formula	system	functional	remark	result
reactant complex of the gas-phase abstraction Ir(EtCp)(chd) + CH3 → Ir(cyclo[C(CHCH3)CHCHCHCH])(chd) + CH4	doublet; chd: 1,3-cyclohexadiene	ωB97X-D3(BJ)	-	C–H distance (bond broken in the reaction) 1.10 Å; C-H Mayer bond order (bond broken by the reaction) 0.93; r(C–H) for the bond made in the reaction 2.82 Å; MBO of the C–H bond that forms in the reaction 0.02
the reaction SiHF3* → SiF3* + H* on Si-terminated MnP-type RhSi(011) (axes b < a < c)	-	harmonic transition-state theory on RPBE//rev-vdW-DF2	the saddle is mainly another motion than the bond's breaking; the reactant is unbound in this method, so this means little	log10(k<sub>f</sub>/s⁻¹) at 200 °C 9.7; log10(k<sub>f</sub>/s⁻¹) at 300 °C 10.0; log10(k<sub>f</sub>/s⁻¹) at 400 °C 10.2
Mg-doped anatase TiO<sub>2</sub> with 1 Mg substituting for Ti and 1 oxygen vacancy per 12 formula units	lowest arrangement found, stress-free	DFT-LDA	the same calculation in r2SCAN+rVV10 missed its lab check; these methods wrongly put other TiO2 phases below rutile	E − E<sub>rutile</sub> -25.8 meV per formula unit
SeOF → SeF + O (gas phase)	-	B2GP-PLYP-D3(BJ)//ωB97X-D3(BJ)	not checked against measurements	bond cleavage energy at 0 K 4.29 eV